{"formula": "single Mo adatom on the Cu_0.75Al_0.25 top layer of Cu(100)", "xc": "transition-state theory on PBEsol with r²SCAN+rVV10's prefactor", "remark": "not checked against measurements; the added element's arrangement is assumed; the prefactor is assumed, and may be tenfold off", "rate per path of exchange with a surface atom (25 °C) [s⁻¹]": 1.1e+06, "rate per path of exchange with a surface atom (100 °C) [s⁻¹]": 2.1e+07, "rate per path of exchange with a surface atom (250 °C) [s⁻¹]": 6.1e+08, "rate per path of exchange with a surface atom (400 °C) [s⁻¹]": 4e+09}